Relaxed structures from a DFT study of a Si vacancy near the interface of SiO2 on Si(001) (model 3)

They can include metastable forms and reference structures, such as a clean host or a free molecule. Learned potentials proposed many of the starting structures, and made any amorphous part.

A periodic cell (H6O69Si132, charge -2), relaxed in r2SCAN:
207
Lattice="10.8886 0 0 0 10.8886 0 0.5359 0.1607 30.0152" pbc="T T T"
O 2.783 8.214 0.154
O 8.29 2.725 0.252
Si 1.633 7.118 0.625
Si 3.906 9.334 0.645
Si 1.268 1.321 0.746
Si 4.383 4.119 0.661
Si 7.224 1.581 0.798
Si 7.419 7.419 0.798
Si 9.123 9.131 0.777
Si 9.4 3.798 0.85
Si 2.794 5.429 1.871
Si 2.808 0.059 1.992
Si 8.29 5.549 1.985
Si 0.069 8.226 1.995
Si 5.542 8.246 1.985
Si 5.653 2.79 2.088
Si 8.274 10.874 2.132
Si 10.892 2.64 2.204
Si 4.178 6.793 3.303
Si 4.198 1.411 3.363
Si 1.451 4.115 3.355
Si 6.951 4.201 3.428
Si 9.674 6.821 3.406
Si 1.428 9.595 3.373
Si 6.807 9.609 3.453
Si 9.59 1.304 3.566
Si 2.827 2.768 4.725
Si 2.8 8.179 4.688
Si 8.242 8.2 4.731
Si 5.504 0.091 4.821
Si 8.254 2.787 4.807
Si 0.116 5.467 4.775
Si 5.523 5.503 4.761
Si 0.113 10.873 4.847
Si 1.47 1.405 6.121
Si 4.17 4.129 6.117
Si 1.439 6.854 6.13
Si 6.893 6.857 6.13
Si 4.148 9.542 6.096
Si 6.874 1.471 6.181
Si 9.633 4.126 6.161
Si 9.593 9.534 6.153
Si 8.254 0.062 7.482
Si 10.992 2.749 7.498
Si 2.808 5.489 7.472
Si 8.248 5.493 7.514
Si 5.524 8.218 7.487
Si 10.914 8.168 7.537
Si 2.808 10.911 7.465
Si 5.536 2.848 7.554
Si 4.163 1.41 8.806
Si 1.45 4.122 8.845
Si 4.172 6.823 8.847
Si 1.43 9.558 8.823
Si 6.9 9.595 8.836
Si 9.611 1.415 8.873
Si 6.871 4.249 8.973
Si 9.507 6.859 8.961
Si 5.508 0.057 10.157
Si 2.842 2.755 10.182
Si 8.25 2.798 10.242
Si 10.956 5.46 10.204
Si 2.82 8.213 10.171
Si 10.989 10.905 10.196
Si 5.567 5.709 10.396
Si 8.025 8.177 10.352
Si 1.552 1.323 11.523
Si 4.251 4.102 11.513
Si 1.508 6.77 11.526
Si 4.405 9.362 11.494
Si 9.605 9.491 11.472
Si 6.875 1.382 11.556
Si 9.592 4.172 11.626
Si 6.171 7.575 12.168
Si 10.95 8.075 12.821
Si 8.227 10.814 12.813
Si 11.061 2.706 12.864
Si 2.933 5.427 12.894
Si 8.14 5.637 12.927
Si 2.971 10.808 12.879
Si 5.58 2.781 12.976
Si 4.534 6.857 13.949
Si 6.907 9.272 14.022
Si 9.64 1.262 14.057
Si 1.504 9.381 14.081
Si 1.608 4.012 14.22
Si 4.263 1.336 14.336
Si 7.038 4.13 14.338
Si 9.683 6.734 14.323
Si 2.982 8.072 15.337
Si 10.952 10.691 15.355
Si 8.435 2.632 15.515
Si 5.691 10.758 15.511
Si 11.149 5.355 15.567
Si 5.801 5.717 15.604
Si 8.308 8.173 15.597
Si 3.114 2.907 15.731
O 1.106 0.832 16.097
Si 7.311 1.082 16.847
Si 10.164 3.613 16.769
Si 4.261 4.601 16.824
Si 1.873 6.532 16.794
Si 4.084 9.554 16.755
Si 9.438 9.719 16.866
Si 0.876 1.978 17.21
O 2.4 2.552 17.234
Si 6.96 7.092 17.206
O 3.047 5.559 17.41
O 8.406 10.88 17.432
H 3.153 10.487 17.455
O 6.744 1.938 18.143
O 5.054 4.002 18.128
O 1.141 7.236 18.092
H 9.786 3.961 18.154
O 10.018 8.972 18.224
Si 5.413 8.492 18.311
O 0.369 1.202 18.549
Si 6.355 3.357 18.815
O 7.61 4.4 18.879
O 9.629 6.39 18.91
Si 10.68 7.64 18.872
Si 8.04 5.978 19.064
O 6.004 9.777 19.2
O 4.769 7.498 19.482
Si 10.956 1.19 20.12
O 5.906 3.06 20.338
O 11.111 8.06 20.391
O 9.364 1.131 20.492
O 4.688 0.748 20.736
O 0.698 2.54 20.726
O 7.779 6.275 20.677
Si 5.674 10.357 20.672
O 0.727 10.718 20.728
O 3.303 2.937 20.974
Si 4.588 7.634 21.081
Si 4.765 2.304 21.178
Si 10.958 9.363 21.329
O 7.059 10.846 21.337
O 1.621 4.914 21.428
O 3.071 7.221 21.474
O 4.944 9.164 21.509
Si 8.623 0.179 21.582
Si 1.838 3.294 21.568
O 9.371 9.63 21.572
O 5.555 6.649 21.921
Si 7.053 6.085 22.111
Si 2.368 6.038 22.318
O 7.012 4.534 22.608
O 5.243 2.494 22.724
O 0.778 9.105 22.756
O 8.786 0.85 23.043
O 1.637 2.768 23.084
O 3.517 5.222 23.119
O 7.744 6.937 23.319
O 1.386 6.662 23.439
Si 6.234 3.468 23.555
H 2.078 3.212 23.814
Si 0.679 8.024 23.942
O 10.043 7.682 24.278
O 7.259 2.531 24.382
Si 8.126 1.168 24.471
O 5.371 4.302 24.651
Si 3.966 5.09 24.653
Si 8.58 7.188 24.68
O 7.196 10.795 24.936
O 2.779 4.211 25.337
O 4.11 6.548 25.322
O 1.366 8.615 25.265
O 9.353 1.423 25.495
O 8.684 5.791 25.514
O 7.95 8.349 25.637
O 5.438 8.83 25.745
Si 6.891 9.546 25.932
H 2.835 10.575 25.888
O 0.767 2.705 26.161
Si 4.555 7.643 26.432
Si 2.137 9.411 26.442
Si 10.165 2.228 26.631
Si 2.047 3.572 26.631
O 9.344 3.593 26.968
Si 8.961 5.174 26.988
O 3.235 8.356 27.048
O 3.123 2.61 27.351
O 5.295 4.147 27.428
O 6.937 10.171 27.435
O 5.411 6.827 27.548
O 1.637 4.78 27.612
O 1.079 9.928 27.555
O 5.379 1.437 27.743
O 10.19 6.016 27.66
O 7.609 5.349 27.85
O 10.358 1.179 27.855
Si 4.576 2.811 28.031
Si 6.024 5.436 28.124
Si 6.15 0.219 28.509
Si 0.566 5.529 28.569
Si 11.029 10.769 28.581
O 9.914 9.771 29.208
O 1.35 6.736 29.3
O 5.083 10.181 29.301
H 7.658 7.357 29.376
O 7.201 0.925 29.503
O 4.423 3.109 29.612
O 10.867 4.456 29.611
O 5.753 5.353 29.721
H 2.328 2.457 29.798
O 0.992 0.374 29.852

A periodic cell (H6O69Si132, charge -1, net moment 1 μB), relaxed in r2SCAN:
207
Lattice="10.8886 0 0 0 10.8886 0 0.5359 0.1607 30.0152" pbc="T T T"
O 2.848 8.197 0.166
O 8.346 2.712 0.261
Si 4.431 4.114 0.648
Si 1.689 7.106 0.624
Si 3.965 9.322 0.65
Si 1.319 1.294 0.725
Si 7.276 1.567 0.788
Si 7.489 7.388 0.795
Si 9.178 9.109 0.772
Si 9.46 3.781 0.856
Si 2.853 5.418 1.869
Si 2.862 0.046 1.988
Si 8.36 5.53 1.997
Si 0.13 8.217 1.993
Si 5.616 8.223 1.972
Si 5.708 2.781 2.074
Si 8.331 10.855 2.119
Si 0.073 2.62 2.194
Si 1.523 4.092 3.346
Si 4.256 6.776 3.286
Si 4.261 1.399 3.353
Si 7.015 4.174 3.422
Si 9.755 6.801 3.407
Si 1.493 9.58 3.372
Si 6.887 9.575 3.447
Si 9.66 1.275 3.545
Si 2.897 2.755 4.727
Si 5.597 5.488 4.749
Si 2.892 8.17 4.665
Si 8.338 8.182 4.738
Si 5.568 0.055 4.792
Si 8.325 2.751 4.785
Si 0.207 5.448 4.768
Si 0.182 10.861 4.844
Si 1.54 1.389 6.122
Si 6.949 1.407 6.14
Si 4.25 4.122 6.112
Si 9.716 4.09 6.122
Si 1.567 6.832 6.102
Si 6.97 6.841 6.114
Si 4.211 9.536 6.097
Si 9.702 9.506 6.171
Si 0.175 2.734 7.49
Si 5.601 2.771 7.487
Si 2.909 5.49 7.494
Si 8.344 5.462 7.458
Si 0.224 8.167 7.517
Si 5.598 8.204 7.469
Si 2.876 10.905 7.482
Si 8.323 10.91 7.477
Si 4.224 1.408 8.814
Si 9.692 1.368 8.846
Si 1.537 4.107 8.83
Si 6.99 4.115 8.841
Si 9.716 6.8 8.828
Si 6.937 9.577 8.838
Si 4.269 6.855 8.883
Si 1.595 9.535 8.916
Si 8.309 8.163 10.137
Si 5.572 0.085 10.177
Si 8.336 2.747 10.208
Si 2.891 2.764 10.204
Si 0.198 5.456 10.201
Si 5.636 5.475 10.213
Si 11.039 10.877 10.206
Si 3.035 8.251 10.356
Si 1.53 1.366 11.522
Si 6.914 1.422 11.549
Si 9.611 9.516 11.513
Si 4.258 4.138 11.574
Si 9.719 4.093 11.556
Si 1.575 6.817 11.558
Si 7.011 6.821 11.554
Si 4.493 9.651 11.781
Si 10.958 8.095 12.828
Si 8.037 10.698 12.816
Si 11.048 2.678 12.887
Si 8.331 5.443 12.921
Si 2.869 10.941 12.95
Si 5.557 2.776 12.984
Si 3.029 5.587 12.959
Si 6.222 9.152 13.811
Si 9.502 1.219 13.999
Si 1.447 9.431 14.119
Si 1.584 4.115 14.204
Si 4.519 7.131 14.201
Si 6.947 4.167 14.335
Si 9.617 6.818 14.319
Si 4.155 1.44 14.387
Si 10.815 10.689 15.335
Si 7.979 8.185 15.4
Si 8.341 2.638 15.46
Si 2.829 8.163 15.516
Si 5.491 10.774 15.518
Si 11.066 5.4 15.563
Si 5.739 5.754 15.665
Si 3.004 2.996 15.764
O 0.958 0.795 16.133
Si 10.062 3.626 16.709
Si 9.215 9.684 16.723
Si 7.182 1.095 16.784
Si 4.167 4.646 16.872
Si 1.756 6.568 16.856
Si 3.954 9.64 16.913
Si 0.746 1.984 17.202
O 2.267 2.565 17.221
Si 6.903 7.112 17.239
O 2.961 5.617 17.444
O 8.27 10.884 17.352
H 3.089 10.577 17.684
O 9.773 8.835 18.026
O 6.603 1.952 18.066
H 9.648 3.983 18.077
O 4.934 4.026 18.177
O 1.013 7.227 18.152
Si 5.368 8.521 18.37
O 11.11 1.263 18.554
Si 6.244 3.346 18.815
Si 10.505 7.631 18.836
O 7.505 4.38 18.864
O 9.534 6.326 18.924
Si 7.944 5.949 19.083
O 5.981 9.791 19.261
O 4.76 7.5 19.529
Si 10.85 1.247 20.133
O 5.837 3.008 20.335
O 10.901 8.152 20.321
O 9.261 1.191 20.512
O 0.624 2.582 20.727
O 7.692 6.248 20.687
Si 5.616 10.371 20.73
O 0.619 10.765 20.713
O 4.59 0.732 20.775
O 3.237 2.941 21.002
Si 4.558 7.635 21.13
Si 4.691 2.291 21.207
Si 10.846 9.414 21.317
O 1.57 4.937 21.426
O 6.974 10.916 21.404
O 3.03 7.231 21.485
Si 8.541 0.251 21.628
Si 1.769 3.317 21.58
O 4.913 9.162 21.562
O 9.277 9.699 21.625
O 5.513 6.649 21.983
Si 7.008 6.064 22.143
Si 2.322 6.049 22.325
O 6.97 4.508 22.618
O 5.192 2.489 22.744
O 0.734 9.101 22.692
O 8.746 0.937 23.073
O 1.547 2.798 23.095
O 3.466 5.223 23.12
O 7.741 6.906 23.33
O 1.343 6.678 23.444
Si 6.186 3.459 23.579
H 2.013 3.221 23.823
Si 0.655 8.06 23.916
O 10.02 7.744 24.278
O 7.189 2.532 24.444
Si 8.089 1.192 24.515
O 5.332 4.321 24.656
Si 3.925 5.1 24.651
Si 8.581 7.187 24.683
O 7.191 10.784 24.942
O 1.374 8.68 25.21
O 2.751 4.204 25.332
O 4.072 6.557 25.322
O 9.315 1.442 25.542
O 8.743 5.794 25.514
O 7.921 8.322 25.648
O 5.419 8.836 25.755
Si 6.881 9.535 25.935
H 2.865 10.602 25.887
O 0.767 2.686 26.189
Si 4.53 7.647 26.43
Si 2.142 9.44 26.412
Si 2.05 3.56 26.637
Si 10.159 2.234 26.663
O 9.362 3.61 27.009
Si 8.987 5.192 26.999
O 3.209 8.364 27.038
O 3.145 2.611 27.35
O 5.321 4.143 27.426
O 6.954 10.159 27.438
O 5.385 6.826 27.547
O 1.078 9.954 27.523
O 1.655 4.777 27.614
O 5.404 1.434 27.747
O 10.209 6.027 27.695
O 7.617 5.389 27.828
O 10.352 1.187 27.892
Si 4.6 2.81 28.025
Si 6.034 5.446 28.108
Si 6.183 0.219 28.505
Si 0.598 5.531 28.576
Si 11.045 10.768 28.577
O 9.95 9.748 29.207
O 1.397 6.73 29.309
O 5.125 10.185 29.315
H 7.738 7.309 29.376
O 7.244 0.923 29.494
O 4.456 3.106 29.611
O 10.923 4.453 29.627
O 5.787 5.356 29.713
H 2.379 2.419 29.77
O 1.021 0.348 29.855

A periodic cell (H6O69Si132), relaxed in r2SCAN:
207
Lattice="10.8886 0 0 0 10.8886 0 0.5359 0.1607 30.0152" pbc="T T T"
O 2.82 8.179 0.181
O 8.327 2.694 0.277
Si 4.408 4.098 0.65
Si 1.663 7.087 0.631
Si 1.289 1.288 0.749
Si 3.941 9.3 0.66
Si 7.254 1.55 0.799
Si 7.457 7.376 0.815
Si 9.15 9.099 0.778
Si 9.438 3.769 0.861
Si 2.827 5.398 1.879
Si 2.831 0.024 2.002
Si 8.329 5.511 2.01
Si 0.099 8.197 2
Si 5.581 8.2 2.002
Si 5.679 2.762 2.082
Si 8.304 10.839 2.136
Si 0.043 2.611 2.218
Si 4.223 6.738 3.315
Si 4.231 1.379 3.365
Si 1.497 4.079 3.365
Si 6.984 4.151 3.438
Si 9.722 6.787 3.418
Si 1.46 9.555 3.386
Si 6.849 9.57 3.462
Si 9.63 1.261 3.568
Si 2.865 2.729 4.742
Si 2.86 8.145 4.681
Si 8.282 8.159 4.739
Si 5.54 0.054 4.822
Si 8.289 2.733 4.812
Si 0.173 5.434 4.782
Si 5.557 5.434 4.785
Si 0.146 10.833 4.864
Si 1.514 1.362 6.135
Si 9.682 4.078 6.139
Si 1.534 6.808 6.121
Si 6.922 6.814 6.124
Si 4.189 9.513 6.104
Si 6.915 1.411 6.195
Si 4.219 4.049 6.167
Si 9.627 9.487 6.171
Si 0.142 2.71 7.493
Si 8.285 5.438 7.472
Si 2.884 5.451 7.507
Si 0.139 8.138 7.493
Si 5.561 8.179 7.489
Si 2.862 10.877 7.488
Si 8.27 10.891 7.517
Si 5.564 2.722 7.616
Si 1.522 4.057 8.833
Si 9.658 6.769 8.829
Si 1.495 9.53 8.838
Si 4.219 1.257 8.943
Si 9.647 1.371 8.86
Si 6.942 4.162 8.933
Si 4.231 6.826 8.895
Si 6.898 9.531 8.886
Si 2.904 2.732 10.212
Si 8.262 2.712 10.239
Si 10.996 5.378 10.157
Si 2.814 8.158 10.234
Si 8.317 8.174 10.17
Si 11.052 10.908 10.182
Si 5.643 5.611 10.353
Si 5.499 10.713 10.394
Si 1.545 1.354 11.536
Si 1.441 6.737 11.497
Si 9.679 9.532 11.483
Si 6.859 1.347 11.583
Si 4.267 4.13 11.562
Si 9.669 4.066 11.565
Si 7.034 7.05 11.777
Si 4.133 9.239 11.88
Si 10.954 8.086 12.828
Si 8.262 10.835 12.811
Si 11.083 2.714 12.892
Si 2.902 5.51 12.864
Si 8.355 5.484 12.945
Si 5.564 2.776 12.99
Si 2.826 10.892 12.991
Si 4.223 7.272 13.812
Si 6.969 9.267 13.99
Si 9.576 1.359 14.098
Si 1.612 4.07 14.224
Si 1.347 9.474 14.151
Si 6.929 4.23 14.316
Si 4.229 1.37 14.371
Si 9.713 6.776 14.359
Si 5.667 5.999 15.369
Si 2.791 8.212 15.447
Si 10.843 10.798 15.417
Si 8.342 2.744 15.535
Si 5.652 10.738 15.473
Si 11.131 5.368 15.59
Si 8.289 8.184 15.613
Si 3.095 2.969 15.746
O 1.086 0.865 16.127
Si 4.221 4.764 16.679
Si 7.233 1.132 16.834
Si 10.126 3.641 16.787
Si 1.789 6.592 16.838
Si 4.045 9.628 16.803
Si 9.371 9.784 16.906
Si 0.858 2.018 17.241
O 2.373 2.628 17.235
Si 6.885 7.113 17.177
O 3.018 5.649 17.375
O 8.32 10.939 17.431
H 3.208 10.652 17.489
O 5.19 4.231 17.874
O 6.613 1.986 18.095
O 1.063 7.267 18.134
H 9.78 4.028 18.166
O 9.944 9.015 18.238
Si 5.385 8.531 18.333
O 0.344 1.255 18.572
Si 6.294 3.445 18.739
O 7.613 4.397 18.875
O 9.551 6.44 18.885
Si 10.602 7.686 18.911
Si 7.981 5.987 19.063
O 6.003 9.808 19.192
O 4.758 7.521 19.482
Si 10.89 1.23 20.146
O 5.687 3.21 20.203
O 11.042 8.1 20.413
O 9.293 1.139 20.471
O 4.668 0.808 20.643
O 7.701 6.31 20.651
Si 5.635 10.406 20.66
O 0.668 10.756 20.739
O 0.584 2.595 20.753
O 3.181 2.916 20.993
Si 4.676 2.356 21.122
Si 4.551 7.674 21.088
O 1.567 4.954 21.425
Si 10.909 9.405 21.363
O 7.006 10.882 21.352
O 3.036 7.239 21.452
O 4.872 9.222 21.475
Si 8.572 0.203 21.596
Si 1.737 3.332 21.598
O 9.318 9.655 21.586
O 5.529 6.719 21.945
Si 7.014 6.112 22.115
Si 2.336 6.065 22.316
O 5.235 2.518 22.637
O 6.968 4.55 22.565
O 0.753 9.145 22.769
O 8.765 0.878 23.045
O 1.519 2.827 23.114
O 3.484 5.236 23.103
O 7.742 6.928 23.318
O 1.377 6.702 23.443
Si 6.204 3.474 23.517
H 1.98 3.252 23.845
Si 0.665 8.056 23.955
O 10.029 7.706 24.27
O 7.215 2.532 24.353
Si 8.097 1.181 24.476
O 5.336 4.293 24.616
Si 3.937 5.09 24.638
Si 8.578 7.189 24.683
O 7.179 10.797 24.936
O 2.757 4.202 25.324
O 4.095 6.539 25.322
O 1.351 8.641 25.278
O 9.316 1.442 25.508
O 8.707 5.795 25.52
O 7.936 8.343 25.635
O 5.427 8.823 25.749
Si 6.88 9.541 25.927
H 2.851 10.579 25.907
O 0.765 2.681 26.171
Si 4.545 7.632 26.431
Si 2.144 9.417 26.453
Si 10.156 2.223 26.64
Si 2.045 3.555 26.626
O 9.357 3.596 26.993
Si 8.972 5.177 26.996
O 3.229 8.345 27.055
O 3.132 2.603 27.347
O 5.313 4.127 27.428
O 6.941 10.156 27.437
O 5.4 6.812 27.549
O 1.641 4.763 27.613
O 1.097 9.932 27.581
O 10.195 6.011 27.693
O 5.382 1.415 27.764
O 7.614 5.357 27.849
O 10.346 1.165 27.863
Si 4.584 2.796 28.027
Si 6.029 5.426 28.115
Si 6.168 0.201 28.514
Si 0.581 5.512 28.574
Si 11.027 10.761 28.587
O 9.923 9.744 29.218
O 1.378 6.709 29.317
O 5.12 10.159 29.334
H 7.694 7.296 29.399
O 7.227 0.904 29.508
O 4.431 3.094 29.614
O 10.902 4.44 29.636
O 5.767 5.34 29.721
H 2.363 2.413 29.802
O 0.966 0.361 29.884

A periodic cell (H6O69Si132), relaxed in r2SCAN:
207
Lattice="10.8886 0 0 0 10.8886 0 0.5359 0.1607 30.0152" pbc="T T T"
O 2.801 8.173 0.184
O 8.311 2.685 0.285
Si 1.644 7.08 0.638
Si 4.4 4.099 0.653
Si 3.921 9.296 0.662
Si 1.27 1.301 0.752
Si 7.238 1.546 0.816
Si 7.444 7.374 0.814
Si 9.137 9.102 0.78
Si 9.421 3.763 0.867
Si 2.812 5.396 1.889
Si 2.805 0.02 2.002
Si 8.312 5.508 2.012
Si 0.082 8.194 2.007
Si 5.564 8.195 2
Si 5.662 2.76 2.094
Si 8.289 10.834 2.15
Si 10.911 2.609 2.23
Si 4.204 6.746 3.328
Si 4.208 1.374 3.369
Si 1.478 4.076 3.374
Si 6.969 4.151 3.448
Si 9.701 6.782 3.424
Si 1.44 9.555 3.395
Si 6.83 9.555 3.467
Si 9.613 1.258 3.582
Si 2.843 2.723 4.75
Si 2.833 8.151 4.703
Si 5.514 0.035 4.819
Si 8.271 2.728 4.827
Si 0.149 5.427 4.792
Si 5.541 5.44 4.79
Si 8.268 8.154 4.752
Si 0.131 10.832 4.878
Si 1.506 6.801 6.134
Si 6.903 6.816 6.139
Si 4.152 9.53 6.136
Si 1.49 1.366 6.157
Si 6.893 1.378 6.183
Si 4.2 4.054 6.162
Si 9.659 4.076 6.162
Si 9.621 9.477 6.184
Si 11.014 2.713 7.522
Si 2.857 5.443 7.513
Si 8.26 5.437 7.495
Si 11.013 8.129 7.523
Si 5.527 8.179 7.496
Si 2.829 10.905 7.542
Si 8.262 10.878 7.52
Si 5.54 2.696 7.575
Si 9.636 1.353 8.876
Si 1.502 4.069 8.87
Si 6.908 4.09 8.895
Si 4.203 6.813 8.899
Si 9.627 6.773 8.865
Si 1.483 9.516 8.884
Si 6.866 9.536 8.878
Si 4.181 1.345 8.979
Si 8.261 2.712 10.239
Si 10.997 5.395 10.194
Si 8.236 8.151 10.182
Si 11.013 10.881 10.223
Si 2.865 2.804 10.329
Si 5.57 5.467 10.278
Si 2.838 8.164 10.282
Si 5.508 10.805 10.348
Si 9.556 9.54 11.501
Si 1.54 1.317 11.581
Si 6.822 1.42 11.602
Si 9.697 4.025 11.578
Si 1.403 6.794 11.552
Si 6.975 6.777 11.639
Si 4.179 4.274 11.763
Si 4.226 9.352 11.813
Si 10.857 8.128 12.818
Si 8.196 10.887 12.842
Si 11.069 2.663 12.911
Si 8.374 5.404 12.934
Si 5.529 2.818 13.047
Si 2.857 10.869 13.023
Si 2.758 5.737 13.155
Si 5.665 7.886 13.273
Si 9.606 1.29 14.137
Si 1.395 9.371 14.127
Si 1.501 4.077 14.26
Si 6.958 9.534 14.305
Si 4.201 1.402 14.424
Si 6.969 4.195 14.355
Si 9.653 6.793 14.362
Si 2.795 7.7 15.006
Si 5.784 6.098 15.299
Si 10.934 10.738 15.474
Si 8.333 2.654 15.582
Si 3.067 3.036 15.724
Si 11.004 5.327 15.653
Si 8.347 8.252 15.695
Si 5.553 10.833 15.692
O 1.136 0.902 16.106
Si 3.994 9.203 16.48
Si 4.261 4.84 16.581
Si 1.765 6.522 16.789
Si 10.074 3.576 16.862
Si 7.204 1.131 16.978
Si 9.432 9.812 17.001
H 2.801 9.953 16.981
O 2.392 2.686 17.233
Si 6.959 7.123 17.203
Si 0.897 2.027 17.253
O 3.045 5.653 17.354
O 8.33 10.935 17.505
O 5.316 4.281 17.698
O 1.107 7.335 18.047
O 6.69 2.045 18.243
H 9.712 3.92 18.25
Si 5.314 8.443 18.239
O 9.998 9.064 18.346
O 0.445 1.222 18.584
Si 6.294 3.539 18.745
O 9.635 6.457 18.918
Si 10.687 7.709 18.927
O 7.611 4.473 18.973
O 5.775 9.839 19.008
Si 8.05 6.049 19.107
O 4.742 7.469 19.445
Si 10.927 1.209 20.145
O 5.509 3.38 20.136
O 9.324 1.078 20.413
O 11.175 8.095 20.423
Si 5.595 10.407 20.522
O 4.728 0.873 20.578
O 7.768 6.412 20.686
O 0.545 2.603 20.758
O 0.726 10.765 20.779
Si 4.541 7.678 21.045
Si 4.66 2.403 21.099
O 3.126 2.849 21.097
O 7.047 10.732 21.13
O 1.569 4.957 21.41
O 3.039 7.234 21.441
O 4.828 9.246 21.37
Si 10.978 9.396 21.376
Si 8.572 0.13 21.507
Si 1.682 3.336 21.63
O 9.379 9.614 21.568
O 5.543 6.764 21.92
Si 7.031 6.174 22.121
Si 2.343 6.06 22.307
O 6.992 4.604 22.55
O 5.312 2.538 22.577
O 0.788 9.142 22.801
O 8.648 0.834 22.954
O 3.493 5.228 23.092
O 1.387 2.894 23.152
O 1.391 6.687 23.445
O 7.716 6.982 23.352
Si 6.241 3.505 23.487
H 1.878 3.292 23.877
Si 0.679 8.037 23.971
O 7.25 2.56 24.325
O 10.04 7.686 24.267
Si 8.092 1.181 24.423
O 5.347 4.287 24.593
Si 3.95 5.087 24.628
Si 8.581 7.21 24.702
O 7.175 10.822 24.951
O 2.769 4.21 25.33
O 4.118 6.538 25.307
O 1.354 8.601 25.308
O 9.363 1.44 25.398
O 8.682 5.808 25.528
O 7.975 8.381 25.657
O 5.452 8.817 25.743
Si 6.893 9.557 25.937
H 2.843 10.56 25.905
O 0.777 2.68 26.157
Si 4.569 7.626 26.423
Si 2.152 9.395 26.467
Si 10.16 2.204 26.576
Si 2.054 3.552 26.626
O 9.346 3.57 26.937
Si 8.968 5.153 26.984
O 3.255 8.336 27.057
O 3.135 2.592 27.344
O 5.31 4.121 27.426
O 5.427 6.802 27.537
O 6.938 10.158 27.451
O 1.648 4.746 27.63
O 1.109 9.909 27.599
O 10.198 5.978 27.677
O 10.322 1.126 27.788
O 5.382 1.412 27.77
O 7.623 5.319 27.863
Si 4.583 2.792 28.03
Si 6.036 5.413 28.116
Si 6.157 0.196 28.526
Si 0.575 5.493 28.578
Si 11.016 10.76 28.567
O 9.919 9.751 29.221
O 1.359 6.696 29.325
O 5.101 10.153 29.335
H 7.686 7.291 29.397
O 7.208 0.892 29.532
O 4.429 3.094 29.616
O 10.884 4.424 29.636
O 5.76 5.338 29.721
O 0.942 0.413 29.85
H 2.368 2.445 29.838
